Computed values

| Formula | Method | Remark | Schottky barrier Φn [eV] | Schottky barrier Φp [eV] |
|---|---|---|---|---|
| Cmcm TiSi₂(010)/F4̄3m ZnTe(110) Schottky contact | r2SCAN+rVV10 with HSE06 band edges | this method failed a lab check: a barrier's change between two metals on one substrate | 1.29 | 0.75 |